First-principles data

When the (110) surface of W2Re4B3 (Ima2) is calculated with r2SCAN+rVV10, the surface energy is 3.85 J/m².

When TiNb2Al (#131) is calculated with r2SCAN, the magnetic moment is 0.00 Bohr magnetons per atom.

We ran HSE06 on KZnGa3P4 (P3m1) (temperature: 300) and found that its lattice thermal conductivity (LTC) along the highest-LTC direction, HSE06-BTE, 300 K is 14.67 W/(m·K), its isotopically pure mean κ_L at room temperature (HSE06, BTE) is 11.04 W/(m·K), its relative weight of the four-phonon channel in the scattering of phonons that carry heat, from HSE06-based Boltzmann transport at room temperature is 11.3 %, its phonon mean free path at which the normalized cumulative κ_L reaches 0.5 (BTE with HSE06, T = 300 K) is 44.5 nm, its a-axis lattice thermal conductivity at room temperature (BTE, HSE06) is 14.67 W/(m·K) and its b-axis lattice thermal conductivity at room temperature (HSE06, phonon BTE) is 14.67 W/(m·K).

We ran r2SCAN+rVV10 on NiPtS2Cl2 (P-3m1) and found that its rigidity modulus is 22 GPa and its Young's modulus is 56 GPa.

When Ho4NiGa12 (#229) is calculated with r2SCAN (remark: 4f moments left out), the magnetic moment is 0.00 Bohr magnetons per atom.

When HfBi (P4/nmm) is calculated with G₀W₀@r2SCAN, the inelastic lifetime τ of 2 eV electrons in the G0W0 approximation is 8.0 fs, the inelastic mean free path of electrons at 2 eV from one-shot GW is 3.7 nm, the inelastic mean free path of electrons at 5 eV from one-shot GW is 0.9 nm, the G0W0 hole lifetime at 2 eV is 3.6 fs and the hole λ_inel (2 eV, G₀W₀) is 2.0 nm.

We ran r2SCAN on the (211) surface of Ca3(BO3)2 (Pnnm) and found that its surface energy is 0.99 J/m².

We ran Boltzmann equation in r2SCAN on sphalerite ZnSe (temperature: 300) and found that its avg. lattice thermal conductivity (LTC) at room temperature with the r2SCAN meta-GGA is 19.7 W/(m·K), its smallest eigenvalue of the κ_L tensor at room temperature (r2SCAN-BTE) is 19.70 W/(m·K), its κ_L anisotropy (max/min) at room temperature from the r²SCAN phonon BTE is 1.00, its mean relative phonon linewidth at room temperature (BTE, r2SCAN) is 0.96 % and its wave-like tunneling fraction of the lattice thermal conductivity at room temperature from the Boltzmann transport equation with r2SCAN is 0.89 %. When it is measured, the thermal conductivity is 0.19 W/(cm K) (298 K).

When ordered Ga0.5Al0.5Si2As (#186) is calculated with r2SCAN+rVV10, the E_form is -0.22 eV/atom.

We ran strained cells' levels (r2SCAN, without spin-orbit coupling) on Sr2ZnAs2 (#72) (temperature: 600, bands: hse06, carriers: holes, doping: 19) and found that its deformation potential constant for holes is 1.4 eV.

When (NH4)2SiF6 (#87) is calculated with rev-vdW-DF2, the E_form is -1.65 eV/atom. In the lab, (NH4)2SiF6 (Fm-3m) shows a formation enthalpy of -629.7 kcal/mol (298 K).

When Na12Bi4O11 (#8) is calculated with r2SCAN+rVV10, the magnetic moment is 0.00 Bohr magnetons per atom.